HgNaF₃ (R3c); DFT-HSE06; formation energy -2.03 eV atom⁻¹
SnPb₄Se₃TeS (Pm); DFT-r2SCAN (remark: doubtful: it includes the strain energy of another functional's geometry); formation energy -0.56 eV atom⁻¹
LuSc5IrO12 (P1); DFT-PBEsol; formation energy -3.01 eV atom⁻¹
Mo₂Ge₃ (C2/m); BEEF-vdW (remark: doubtful: it includes the strain energy of another functional's geometry); formation energy 0.12 eV atom⁻¹